First-principles data

At the r²SCAN+rVV10 level, Sr6Te3Se2S in C2/m (T/K = 300) shows a frequency below which phonons contribute 50% of κL in 100 nm grains of 61 cm^-1 and a frequency below which phonons contribute 90% of κL in 100 nm grains of 112 cm^-1.

At the HSE level, ScP5 in P2_1/m shows a high-frequency dielectric constant of 12.5, a real part of the refractive index of 3.53, a Δn of 0.192, a below-bandgap Fresnel reflectance of 0.312 and an αel of 21.3 Å³ per formula unit.